r2SCAN+rVV10 predicts that Ba2BiBr (space group R-3m) has a ΔH_f of -1.70 eV atom⁻¹.
r2SCAN meta-GGA predicts that L12 PdCu3 has a ΔH_f of -0.10 eV atom⁻¹.